r²SCAN predicts that SnV$_{3}$C$_{2}$Ge$_{2}$ in Pmm2, No. 25 has a magnetic moment of 0.35 μB/atom.
MS-PBEl gives NbCr$_{2}$Si in Ama2, No. 40 (at the lattice parameters of Ta$_{2}$NbSi) (remark: doubtful) a magnetic moment of 0.26 μB/atom.
LDA predicts that FeCd2Ag in P4/mmm (+3% biaxial strain in the (001) plane) has a magnetic moment of 0.61 μB/atom.
HSE gives EuTi$_{2}$Ir$_{2}$ in I4/mmm, No. 139 (at the lattice parameters of CaTi$_{2}$Ir$_{2}$) a magnetic moment of 1.48 μB/atom.
HSE predicts that CrCo$_{2}$Ga in I4/mmm, No. 139 has a magnetic moment of 1.72 μB/atom. In experiments on CrCo2Ga (Fm-3m), the saturation moment per atom is 0.752 μB (at 4.2 or 5 K).
r²SCAN predicts that Ti$_{4}$Co$_{3}$Cu in Pmmm, No. 47 ([100]–[010] shear strain: +4.5%) (remark: doubtful) has a magnetic moment of 0.22 μB/atom.
PBEsol+SOC gives CoPtCu in P4/nmm, No. 129 a magnetic moment of 0.65 μB/atom.
PBEsol+SOC gives NiFe in C2/m, No. 12 a magnetic moment of 1.57 μB/atom. Experimentally, Fe0.5Ni0.5 (alloy, Fm-3m) has a saturation moment per atom of 1.56 μB (single crystal, 300 K, disordered, volume magnetization).
BEEF-vdW gives Sb2CrO2Te3 in I4/mmm a magnetic moment of 0.34 μB/atom.
HSE predicts that Sr$_{2}$MnSnO$_{6}$ in I4/m, No. 87 (at the lattice parameters of Sr$_{2}$TiSnO$_{6}$) has a magnetic moment of 0.30 μB/atom.
GGA-PBEsol gives MgMnCo$_{2}$ in P4/mmm, No. 123 (-2.25% (001) biaxial strain, out-of-plane dimension fixed) a magnetic moment of 0.81 μB/atom.
HISS gives Ti$_{2}$Te in P6$_{3}$/mmc, No. 194 (at the lattice parameters of Pt$_{2}$Te) a magnetic moment of 0.79 μB/atom.
HSE gives CoIn in Pm-3m a magnetic moment of 0.87 μB/atom.
BEEF-vdW gives Fe3Ge in Pm-3m (-1% uniaxial strain along [111]) a magnetic moment of 1.64 μB/atom. Experimentally, unstrained Fe3Ge (cubic, Pm-3m) has a saturation moment per atom of 1.65 μB.
r²SCAN predicts that TiWCN in Amm2, No. 38 has a magnetic moment of 0.20 μB/atom.
r²SCAN predicts that PrIrPt in Imma, No. 74 has a magnetic moment of 0.75 μB/atom.